When surface-bound Al(N(CH3)2)Br on the (110) facet of Al3Ti terminated by aluminum atoms is calculated with rev-vdW-DF2, the shortest bond from adsorbate Al to surface Ti is 2.62 Å, the shortest bond from adsorbate Al to surface Al is 2.77 Å, the shortest bond from adsorbate N to surface Al is 2.04 Å, the Al-Br bond length within the adsorbate is 2.34 Å, the Al-N bond length within the adsorbate is 1.96 Å and the C-N bond length within the adsorbate is 1.48 Å.